[TASK] Cu_In near the a-HfO2/a-In3GaZn2O8 interface, site in the amorphous In3GaZn2O8 film, 0.6 Å off interface 2, CN = 6 (O) (remark: one site in one model; the glass itself may hold the carrier; not converged with the cell's size): trap energy ET − EV for the 0/-1 transition, with respect to the a-In3GaZn2O8 valence band = 0.86 eV